Computed values

Task: estimate the r²SCAN ΔSCF on r²SCAN+rVV10 geometries result for a surface Ru atom (bonded to H and 9 Ru; 1.2 Å below the adsorbate-free surface's top heavy atom) beside reacted Sn(NMe2)4 (split into C6H18N3Sn (on Ru) and C2H6N (on Ru)) on Ru(0001), with a quarter layer of O in hcp hollows (2×2) (coverage 0.99 per nm²) (remark: its lab check passed, but had no case like this; other products may be lower).
Answer: core-level Ru 3d5/2 binding energy (from the Fermi level, calibrated to one measured line) 279.59 eV, core-level Ru 3d5/2 binding-energy shift (relative to the substrate's own line) -0.41 eV, initial-state part of the Ru 3d5/2 shift (relative to the substrate's own line) -0.39 eV and final-state (screening) part of the Ru 3d5/2 shift (relative to the substrate's own line) -0.02 eV